Simulation summary

Hf2ZrC2N (No. 156), Nb_Hf (next to 3 C and 3 N), 1/8 substitution by DFT-HSE06 -> density of states within about 0.4 eV of the Fermi level 0.164 states/eV per atom
TiPd3 (No. 139), Cd_Pd (site 2 of 2), 1/24 substitution by HSE12 -> density of states within about 0.4 eV of the Fermi level 0.273 states/eV per atom
L12 Ni3Al, In_Al, 25% In substitution by DFT-HSE06 -> density of states within about 0.4 eV of the Fermi level 0.269 states/eV per atom, spin polarisation near the Fermi level 1.22 %, net spin moment of the cell 4.903 μB, largest spin moment on one atom 0.537 μB
Nb10Ge7 (No. 162) by DFT-HSE06 -> density of states within about 0.4 eV of the Fermi level 0.417 states/eV per atom
Zr4Pd2Bi3Sb3 (Fmm2) by N12 -> density of states within about 0.4 eV of the Fermi level 0.619 states/eV per atom
MgTiCu4 (No. 216) by r2SCAN+SOC -> density of states within about 0.4 eV of the Fermi level 0.623 states/eV per atom
W2Ag2CuAl3 (No. 99) by GAM -> density of states within about 0.4 eV of the Fermi level 0.624 states/eV per atom
Pt7In (Fm-3m), Pb substituting for In, 1 in 4 by HSE12 -> density of states within about 0.4 eV of the Fermi level 0.719 states/eV per atom
In8Te3Se2S3 (No. 8), V_Te[0] (site 1 of 3), 48-atom supercell by HSE12s -> density of states within about 0.4 eV of the Fermi level 0.257 states/eV per atom
CoSn2 (No. 140), Bi_Co, 1/8 substitution by SG4 -> density of states within about 0.4 eV of the Fermi level 0.620 states/eV per atom
NbCo4Ni (No. 216), Nb_Ni[0], 24-atom supercell by DFT-HSE06 -> density of states within about 0.4 eV of the Fermi level 0.456 states/eV per atom, spin polarisation near the Fermi level -6.82 %, largest spin moment on one atom 2.086 μB
Ba4SrSn3O12 (No. 229), Sr_Ba[0], 40-atom supercell by DFT-PBEsol -> density of states within about 0.4 eV of the Fermi level 0.752 states/eV per atom
PtPd4Cu4 (No. 139), Pt_Cu[0], 27-atom supercell by HSE12s -> density of states within about 0.4 eV of the Fermi level 0.455 states/eV per atom
TaCr2 (Fd-3m), Pt substituting for Ta, 1 in 8 by DFT-HSE06 -> density of states within about 0.4 eV of the Fermi level 0.532 states/eV per atom
TiSn2PtSe8 (No. 10), Se_Sn[0] (site 2 of 2), 24-atom supercell by r2SCAN+rVV10 -> density of states within about 0.4 eV of the Fermi level 0.155 states/eV per atom
Sc5Pt4Sn (No. 123), Ti_Sc (site 3 of 3), 1/20 substitution by r2SCAN+SOC -> density of states within about 0.4 eV of the Fermi level 0.640 states/eV per atom
Ti3GaO (No. 63), Zr_Ti (site 2 of 2), 1/18 substitution by DFT-HSE06 -> density of states within about 0.4 eV of the Fermi level 0.464 states/eV per atom
InB2P2As (P3m1), Se substituting for As, 1 in 4 by DFT-HSE06 -> density of states within about 0.4 eV of the Fermi level 0.148 states/eV per atom
Pt10GeSi4 (No. 2), Ga_Si (site 2 of 2), 1/8 substitution by r2SCAN+SOC -> density of states within about 0.4 eV of the Fermi level 0.237 states/eV per atom
HfPd6Ag (No. 123), Au_Ag, 1/4 substitution by r2SCAN+SOC -> density of states within about 0.4 eV of the Fermi level 0.737 states/eV per atom
ZrTiW2Si8 (No. 21) by OFR2 -> density of states within about 0.4 eV of the Fermi level 0.310 states/eV per atom
MgHfCu4 (F-43m) by DFT-r2SCAN -> density of states within about 0.4 eV of the Fermi level 0.379 states/eV per atom
Au4InSb (No. 13), Cd_Au (site 1 of 2), 1/16 substitution by DFT-PBEsol -> density of states within about 0.4 eV of the Fermi level 0.359 states/eV per atom
BaPtP2 (P2/m), neutral Ba vacancy, 32-atom cell by vdW-DF2 -> density of states within about 0.4 eV of the Fermi level 0.286 states/eV per atom